delafossite CoPdO$_2$, neutral missing palladium atom, 28-atom supercell by GGA-PBEsol (remark: doubtful) → near-Fermi-level density of states (DOS, window half-width ≈ 0.4 eV) 0.446 states/eV per atom
ordered In$_{0.25}$Ga$_{0.75}$Sb$_{0.75}$As$_{0.25}$ [Amm2] by GGA-PBE → bulk modulus K 47 GPa
BP [I$\bar{4}$m2], silicon incorporated on the phosphorus sublattice, biaxial ε$_∥$ = +1.6% on (001), doping level 1/16 by PBE+D3 → energy of substitution 1.66 eV
GaInLi$_3$(11$\bar{2}$0) surface [R3m], film thickness 6.8 Å by GGA-PBEsol → E$_{vac}$ − E$_F$ 3.91 eV
Li$_2$SiO$_3$ [Cmc2$_1$] by GGA-PBEsol → formation energy -2.62 eV per atom [experimental value: formation enthalpy -2.8493 eV/atom (orthorhombic, 298.15 K)]
1T-TiSe2 [P-3m1], sheet, 1 layer by r2SCAN+D3(BJ) → average nearest-neighbor distance 2.550 angstrom, distance between the outermost atomic planes 3.054 angstrom, cell parameter a 3.538 angstrom
C49 HfSi$_2$(001) surface [Cmcm], film thickness 7.3 Å by GGA-PBEsol → E$_{vac}$ − E$_F$ 4.34 eV [experimental value: HfSi2 (Cmcm): work function 4.51 eV (298 K)]
ordered In$_{0.5}$Al$_{0.25}$Ga$_{0.25}$Se$_{0.5}$Te$_{0.5}$ [Pm], 2D sheet, N = 2 layers by PBE+D3(BJ) → cleavage energy 0.32 J/m²
ZnMg$_5$O$_6$ [Cmmm] by HSE06 → calculated band-gap energy 4.71 eV
SnTiSe$_4$ [P2$_1$/m], 2D sheet, 1-layer by LDA → electron affinity χ 5.63 eV
BC8 C(001) surface, H-capped slab of thickness 6.7 Å by HSE06@PBE → electron affinity χ 0.82 eV
Ge$_2$N$_2$O(010) surface [Cmc2$_1$], film thickness 8.8 Å by WC (remark: doubtful: it includes the strain energy of another functional's geometry) → surface energy 1.57 J/m²
ordered Si$_{0.875}$Ge$_{0.125}$ [P$\bar{4}$3m] by GFN1-xTB (tight binding) → max. Γ phonon freq. (computed cell) 438.8 cm-1, alloy formation energy referenced to the Fd$\bar{3}$m phases of germanium and silicon -53.80 meV atom⁻¹
Ga$_2$InAl$_3$N$_6$ [P1] by r²SCAN (remark: doubtful: it includes the strain energy of another functional's geometry) → ΔE$_{mix}$ vs. Cm AlGaN$_2$ and Cm AlInN$_2$ 13.57 meV atom⁻¹
WMoTe4 [Pmmn], sheet, 2 layers by r²SCAN → electron affinity χ 3.76 eV
ordered PbS$_{0.5}$Se$_{0.5}$ [Cm] by revTPSS → mean atomic volume 27.9 Å³ per atom
AlBNP(11$\bar{2}$0) surface [P3m1], film thickness 7.9 Å by rev-vdW-DF2 (remark: doubtful: it includes the strain energy of another functional's geometry) → surface energy 1.52 J/m²
Sn2S3Se [Cm] by PBE+D3(BJ) (remark: doubtful) → electron effective mass 0.35 mₑ
GaIn$_2$N$_3$ [P3m1] by GGA-PBE → calculated HOMO-LUMO gap 0.040 eV
BiAu$_3$(100) surface [Pmmn], film thickness 7.0 Å by PET-OMat-S (machine-learned potential) → surface energy 0.66 J/m²
ordered Na$_{0.5}$Li$_{2.5}$P(11$\bar{2}$0) surface [P3m1], film thickness 10.8 Å by LDA → VBM depth below vacuum 3.63 eV
VB [Fm-3m] by GGA-PBE → near-Fermi-level density of states (DOS, window half-width ≈ 0.2 eV) 0.271 states/eV per atom, avg. Fermi velocity v$_F$ 4.219 10⁵ m/s
AlRu$_2$Ta [P4/mmm], germanium incorporated on the aluminum sublattice, 12.5% Ge-doped by GGA-PBE → cell parameter a 3.117 angstrom, lattice parameter c 6.099 angstrom, average distance from the dopant site to its 8 nearest neighbors 2.645 angstrom, relative change in mean atomic volume -0.021 %
Ag2O, (111) film, about 8 Å thick, with Se for the outermost O by LDA → electron affinity χ 4.50 eV